{"formula": "low-density a-InGaZnO₄ (ρ = 5.53 g/cm³)", "case": "Ga atom (bonded to 4 O; to 5 O without the defect; 2.42 Å from the defect) at an O vacancy (charge +2; the missing O was bonded to 3 Ga and 1 Zn; nearest metals Ga at 2.1 Å, Zn at 2.3 Å, Ga at 2.4 Å, Ga at 2.4 Å and Ga at 3.1 Å)", "xc": "LAK on r²SCAN geometries", "remark": "such values missed their lab check; a learned potential made the glass", "gallium-71 quadrupolar coupling C_Q [MHz]": 12.9}